Calculated properties

Q: What does PBEsol give for the 180° DW on (010) in o-ZrO2 (Pca21) (-1% biaxial strain ⊥ polar axis, tetragonal motif kept, polar layers shifted half a cell) (remark: not checked against measurements)?
A: The wall energy is 279.1 mJ/m², the Eb for whole-wall migration by one step, oxygen staying within its cation tetrahedron is 40.4 mJ/m² and the polarization jump across the domain wall, O kept within its cation tetrahedron is 115.4 μC cm⁻².

Q: What does HSE06 on r2SCAN+rVV10 geometries give for the (10-10)-oriented 180° domain wall in Al0.583In0.417N with the wurtzite structure (IDB* zigzag wall, one random alloy configuration, 216-site supercell) (remark: not checked against measurements)?
A: The wall energy is 239 mJ/m².

Q: What does r2SCAN+rVV10 give for the (10-10)-oriented 180° domain wall in InN with the wurtzite structure (zigzag domain wall with the IDB* atomic structure) (remark: not checked against measurements; one structure has almost no gap)?
A: The wall energy is 225.7 mJ/m² and the barrier to domain-wall propagation by one step, whole wall moving together is 360.6 mJ/m².

Q: What does LDA on r2SCAN+rVV10 geometries give for the (11-20)-oriented 180° domain wall in MgTe with the wurtzite structure (armchair IDB, ε11 = ε22 = +3% (3 = polar axis)) (remark: not checked against measurements)?
A: The wall energy is 61.6 mJ/m² and the barrier to domain-wall propagation by one step, whole wall moving together is 62.0 mJ/m².

Q: What does LDA on r2SCAN+rVV10 geometries give for the (31-40)-oriented 180° domain wall in MgS with the wurtzite structure (IDB* inversion domain boundary, kinks every 3½ unit cells, wall step by motion of these kinks) (remark: not checked against measurements)?
A: The wall energy is 99.6 mJ/m² and the barrier to domain-wall propagation by one step, whole wall moving together is 47.8 mJ/m².

Task: estimate the r2SCAN result for the (11-20)-oriented 180° domain wall in CuBr with the wurtzite structure (armchair IDB, ε11 = ε22 = -3% (3 = polar axis)) (remark: not checked against measurements; the cell's two walls may interact; a lower form on the path isn't counted).
Answer: wall energy -59.7 mJ/m²

Q: What does PBEsol give for the 180° domain wall on (11-20) in wurtzite LiI (the armchair inversion boundary) (remark: not checked against measurements)?
A: The wall energy is 26.8 mJ/m², the barrier to domain-wall propagation by one step, whole wall moving together is 29.9 mJ/m² and the ΔP between the adjacent domains is 44.6 μC cm⁻².

Task: estimate the LDA on r2SCAN+rVV10 geometries result for the (11-20)-oriented 180° domain wall in Al0.667Gd0.333N with the wurtzite structure (armchair domain wall, single random-alloy snapshot (240 sites)) (remark: not checked against measurements).
Answer: wall energy 209 mJ/m² and average domain wall migration barrier per unit area for a one-step advance of a flat wall 174 mJ/m²

Q: What does HSE06 on r2SCAN+rVV10 geometries give for the 180° domain wall on (110) in polar orthorhombic (Pca21) Hf0.5Zr0.5O2 (a twin that exchanges a and b, by the operation (b,a,-c), cations ordered in planes that alternate along c) (remark: not checked against measurements)?
A: The wall energy is 474 mJ/m² and the Eb for whole-wall migration by one step, oxygen staying within its cation tetrahedron is 98.3 mJ/m².

Task: estimate the LDA on r2SCAN+rVV10 geometries result for the 180° domain wall on (010) in polar orthorhombic (Pca21) Hf0.125Zr0.875O2 (with the tetragonal pattern reversed and the polar layers in register, which is locally Pbca, one random arrangement of 168 sites) (remark: not checked against measurements).
Answer: wall energy -25 mJ/m² and mean barrier for the wall to move one step, held flat (with oxygen crossing the cation plane) 224 mJ/m²

Task: estimate the PBEsol result for the (11-20)-oriented 180° domain wall in AlP with the wurtzite structure (armchair inversion domain boundary) (remark: not checked against measurements).
Answer: wall energy 231.7 mJ/m², barrier to domain-wall propagation by one step, whole wall moving together 229.8 mJ/m² and ΔP between the adjacent domains 184.1 μC cm⁻²

Task: estimate the PBEsol result for the (21-30)-oriented 180° domain wall in ZnO with the wurtzite structure (kinked IDB*, kink spacing 2½ cells, migrating by kink motion, +1% biaxial strain perpendicular to the polar axis) (remark: not checked against measurements).
Answer: wall energy 170 mJ/m², barrier to domain-wall propagation by one step, whole wall moving together 75.2 mJ/m² and ΔP between the adjacent domains 162.2 μC cm⁻²